First-principles data

When Y3FeCu (space group P6_3/m) is calculated with MACE-MPA-0 (machine-learned potential), the θD^el is 213.9 K.